Calculations on monoclinic RbBeUS4 (P21/m, monoclinic) with r²SCAN yield a hole mass (along b) of 0.23 m_e, a hole mass (along a) of 0.46 m_e and a hole mass (normal to the ab plane) of 26 m_e.
Calculations on monoclinic MgBe2Br6 (C2/c, monoclinic) with r2SCAN+rVV10 yield a hole mass (at 2° from the normal to the bc plane) of 1.8 m_e, a hole mass (along b) of 3.9 m_e and a hole mass (at 2° from c) of 5.6 m_e.
With r2SCAN+rVV10, we obtain for rhombohedral Li2NbBr6 (R-3, rhombohedral) a hole mass (in the ab plane) of 3.0 m_e and a hole mass (along c) of 6.2 m_e.
Calculations on monoclinic RbYHgO3 (P21/m, monoclinic) with r²SCAN yield a hole mass (at 5° from the normal to the ab plane) of 2.3 m_e, a hole mass (along b) of 3.6 m_e and a hole mass (at 5° from a) of 10 m_e.
With r²SCAN, we obtain for NaCeO(PO4) (C2/c) a hole mass (along c) of 1.0 m_e, a hole mass (normal to the bc plane) of 15 m_e and a hole mass (along b) of 21 m_e.
With r2SCAN+rVV10, we obtain for trigonal Cs2GdTmS4 (P-3m1, trigonal) a hole mass (in the ab plane) of 0.96 m_e and a hole mass (along c) of 8.7 m_e.
With r²SCAN, we obtain for tetragonal Fr2BaAm2O7 (I4/mmm, tetragonal) a hole mass (in the ab plane) of 3.1 m_e.
Calculations on CsCu2AuS2 (C2/m) with r2SCAN+rVV10 yield a hole mass (along b) of 0.39 m_e, a hole mass (at 6° from the normal to the bc plane) of 0.81 m_e and a hole mass (at 6° from c) of 1.7 m_e.
With r2SCAN+rVV10, we obtain for orthorhombic GdScS2I2 (Pmm2, orthorhombic) a hole mass (along a) of 0.35 m_e, a hole mass (along c) of 1.2 m_e and a hole mass (along b) of 1.5 m_e.
Calculations on Rb2AgAlAs2 (Ibam) with r2SCAN+rVV10 yield a hole mass (along c) of 0.30 m_e, a hole mass (along a) of 0.55 m_e and a hole mass (along b) of 9.5 m_e.
Calculations on trigonal Sr3CoRu2O9 (P-3m1, trigonal) with r2SCAN+U yield a hole mass (in the ab plane) of 3.2 m_e and a hole mass (along c) of 3.9 m_e.
Calculations on monoclinic CaMg5Se6 (C2/m, monoclinic) with r²SCAN yield a hole mass (at 8° from the normal to the bc plane) of 0.79 m_e, a hole mass (at 8° from c) of 1.0 m_e and a hole mass (along b) of 1.1 m_e.
Calculations on LiAgHfCl6 (P-31c) with r²SCAN yield a hole mass (in the ab plane) of 2.0 m_e and a hole mass (along c) of 1.7 m_e.
Calculations on monoclinic Sr3La2UN6 (C2/m, monoclinic) with r²SCAN yield a hole mass (along b) of 1.5 m_e, a hole mass (at 2° from a) of 1.6 m_e and a hole mass (at 2° from the normal to the ab plane) of 2.3 m_e.
Calculations on monoclinic C6H17Ag2N3O5S2 (P21, monoclinic) with r2SCAN+rVV10 yield a hole mass (along b) of 3.2 m_e.
With r2SCAN+rVV10, we obtain for Li3Tl3CdCl8 (R-3m) a hole mass (in the ab plane) of 3.0 m_e and a hole mass (along c) of 0.38 m_e.